DFT results

We ran HSE06 hybrid DFT on Ga3Al3P2Bi4 (space group P3m1) (remark: doubtful: it includes the strain energy of another functional's geometry) and found that its formation energy from the elements is -0.10 eV/atom.
When aluminum vanadate (space group C2/m, #12) is calculated with DFT-LDA (remark: doubtful: it includes the strain energy of another functional's geometry), the formation energy from the elements is -3.01 eV/atom.